r2SCAN with semicore states predicts that an In atom (bonded to 5 O at 2.08 to 2.25 Å) in amorphous In-Ga oxide (In:Ga = 1:2) (defect-free, quenched sample 2) (remark: such values missed their lab check, which had only other elements; a learned potential made the glass) has a ¹¹⁵In quadrupolar coupling constant C_Q of -276 MHz.

HSE06 on r2SCAN geometries predicts that an In atom (bonded to 5 O; 3.20 Å from the defect) at interstitial H (charge -1; as H on metal; nearest metals Zn at 1.6 Å, Zn at 1.7 Å, In at 3.2 Å, In at 3.2 Å and Ga at 3.3 Å) in amorphous InGaZnO4 (remark: such values missed their lab check, which had only other elements; a learned potential made the glass; usually not the lowest form at this charge) has a ¹¹⁵In quadrupolar coupling constant C_Q of -151 MHz.

LAK on r2SCAN geometries predicts that an In atom (bonded to 6 O; 3.49 Å from the defect) at an O vacancy (charge 0; the missing O was bonded to 3 In; nearest metals In at 1.6 Å, In at 2.0 Å, In at 2.2 Å, Ga at 3.0 Å and Zn at 3.2 Å) in amorphous In-Ga-Zn oxide (In:Ga:Zn = 4:2:3) (remark: such values missed their lab check, which had only other elements; a learned potential made the glass) has a ¹¹⁵In quadrupolar coupling constant C_Q of -205 MHz.

r2SCAN with semicore states gives an In atom (bonded to 5 O at 2.09 to 2.28 Å) in amorphous In2O3 (quenched sample no. 1, free of defects) (remark: such values missed their lab check, which had only other elements; a learned potential made the glass) a ¹¹⁵In quadrupolar coupling constant C_Q of 302 MHz.

LAK on r2SCAN geometries predicts that an In atom (bonded to 5 O; 3.29 Å from the defect) at interstitial H (charge +1; as a hydroxyl; nearest metals Ga at 2.3 Å, Zn at 2.4 Å, Ga at 2.5 Å, Ga at 2.9 Å and In at 3.3 Å) in amorphous In-Ga-Zn oxide (In:Ga:Zn = 2:1:2) (remark: such values missed their lab check, which had only other elements; a learned potential made the glass; includes a lasting rearrangement of the glass) has a ¹¹⁵In quadrupolar coupling constant C_Q of 184 MHz.

HSE06 on r2SCAN geometries predicts that an In atom (bonded to 5 O; 3.91 Å from the defect) at an O vacancy (charge 0; the missing O was bonded to 2 In and 2 Ga; nearest metals Ga at 1.5 Å, Ga at 1.7 Å, In at 2.3 Å, In at 2.4 Å and Ga at 3.4 Å) in amorphous 4:1:1 indium-gallium-zinc oxide (remark: such values missed their lab check, which had only other elements; a learned potential made the glass; the structure isn't a minimum in HSE06) has a ¹¹⁵In quadrupolar coupling constant C_Q of -250 MHz.

HSE06 on r2SCAN geometries gives an In atom (bonded to 5 O at 2.07 to 2.32 Å) in amorphous In-Ga-Zn oxide (In:Ga:Zn = 3:1:2) (defect-free, quenched sample 3) (remark: such values missed their lab check, which had only other elements; a learned potential made the glass) a ¹¹⁵In quadrupolar coupling constant C_Q of -241 MHz.

HSE06 on r2SCAN geometries gives an In atom (bonded to 5 O; 3.52 Å from the defect) at an O vacancy (charge 0; the missing O was bonded to 2 In and 1 Ga; nearest metals Ga at 1.6 Å, In at 2.0 Å, In at 2.2 Å, Ga at 3.0 Å and In at 3.5 Å) in amorphous In-Ga oxide (In:Ga = 3:1) (remark: such values missed their lab check, which had only other elements; a learned potential made the glass; the sign means little, as η is near 1) a ¹¹⁵In quadrupolar coupling constant C_Q of -133 MHz.

LAK on r2SCAN geometries gives an In atom (bonded to 6 O; 3.86 Å from the defect) at interstitial H (charge -1; as a hydroxyl; nearest metals Zn at 2.3 Å, Zn at 2.3 Å, Zn at 2.4 Å, Zn at 2.5 Å and Zn at 2.7 Å) in a-In-Zn-O (cation ratio In:Zn = 1:3) (remark: such values missed their lab check, which had only other elements; a learned potential made the glass; it may ionize in a larger cell; metals trap two of the electrons, and in HSE06 such forms are almost never as stable as charge +1; includes a lasting rearrangement of the glass) a ¹¹⁵In quadrupolar coupling constant C_Q of 60 MHz.

HSE06 on r2SCAN geometries gives an In atom (bonded to 6 O; 3.92 Å from the defect) at an O vacancy holding one H (charge +1; as H on metal; the missing O was bonded to 3 In and 1 Ga; nearest metals In at 2.1 Å, Ga at 2.1 Å, In at 2.4 Å, In at 2.6 Å and In at 3.3 Å) in a-In-Ga-O (cation ratio In:Ga = 2:1) (remark: such values missed their lab check, which had only other elements; a learned potential made the glass) a ¹¹⁵In quadrupolar coupling constant C_Q of 124 MHz.

HSE06 on r2SCAN geometries predicts that an In atom (bonded to 5 O; to 6 O without the defect; 2.22 Å from the defect) at an O vacancy (charge 0; the missing O was bonded to 3 In; nearest metals In at 1.3 Å, In at 2.2 Å, In at 3.0 Å, Zn at 3.3 Å and In at 3.3 Å) in amorphous 5:1:6 indium-gallium-zinc oxide (remark: such values missed their lab check, which had only other elements; a learned potential made the glass; includes a lasting rearrangement of the glass) has a ¹¹⁵In quadrupolar coupling constant C_Q of -219 MHz.

HSE06 on r2SCAN geometries gives an In atom (bonded to 5 O; 2.57 Å from the defect) at interstitial H (charge -1; as a hydroxyl; nearest metals Zn at 2.3 Å, Ga at 2.4 Å, In at 2.6 Å, In at 2.6 Å and In at 2.9 Å) in amorphous 10:1:1 indium-gallium-zinc oxide (remark: such values missed their lab check, which had only other elements; a learned potential made the glass; it may ionize in a larger cell; metals trap two of the electrons, and in HSE06 such forms are almost never as stable as charge +1; includes a lasting rearrangement of the glass) a ¹¹⁵In quadrupolar coupling constant C_Q of 292 MHz.

r²SCAN gives an In atom (bonded to 5 O at 2.06 to 2.21 Å) in amorphous 3:1:1 indium-gallium-zinc oxide (quenched sample no. 4, free of defects) (remark: such values missed their lab check, which had only other elements; a learned potential made the glass) a ¹¹⁵In quadrupolar coupling constant C_Q of 211 MHz and a quadrupole asymmetry parameter η of 0.59.

LAK on r2SCAN geometries gives an In atom (bonded to 6 O at 2.09 to 2.35 Å) in a-In-Zn-O (cation ratio In:Zn = 1:1) (quenched sample no. 1, free of defects) (remark: such values missed their lab check, which had only other elements; a learned potential made the glass) a ¹¹⁵In quadrupolar coupling constant C_Q of -140 MHz.

r²SCAN predicts that an In atom (bonded to 6 O at 2.05 to 2.39 Å) in amorphous In-Ga oxide (In:Ga = 1:1) (defect-free, quenched sample 2) (remark: such values missed their lab check, which had only other elements; a learned potential made the glass) has a ¹¹⁵In quadrupolar coupling constant C_Q of -319 MHz and a quadrupole asymmetry parameter η of 0.54.

LAK on r2SCAN geometries gives an In atom (bonded to 6 O at 2.12 to 2.43 Å) in a-In-Zn-O (cation ratio In:Zn = 2:1) (quenched sample no. 2, free of defects) (remark: such values missed their lab check, which had only other elements; a learned potential made the glass) a ¹¹⁵In quadrupolar coupling constant C_Q of 286 MHz.

r²SCAN predicts that an In atom (bonded to 4 O at 2.07 to 2.13 Å) in a-In-Zn-O (cation ratio In:Zn = 5:1) (quenched sample no. 2, free of defects) (remark: such values missed their lab check, which had only other elements; a learned potential made the glass) has a ¹¹⁵In quadrupolar coupling constant C_Q of 134 MHz and a quadrupole asymmetry parameter η of 0.15.

LAK on r2SCAN geometries gives an In atom (bonded to 5 O; 3.69 Å from the defect) at an O vacancy (charge +2; the missing O was bonded to 4 Zn; nearest metals Zn at 1.7 Å, Zn at 2.1 Å, Zn at 2.9 Å, Zn at 2.9 Å and Zn at 3.0 Å) in amorphous In-Zn oxide (In:Zn = 1:5) (remark: such values missed their lab check, which had only other elements; a learned potential made the glass) a ¹¹⁵In quadrupolar coupling constant C_Q of 81 MHz.